DFT results

* orthorhombic ZrSnS3(103) slab (No. 62): r2SCAN+rVV10 surface energy 0.29 J/m2
* orthorhombic Ba2WO5 (No. 62): perturbation theory (r2SCAN) electronic permittivity, as AMSET was given it 4.2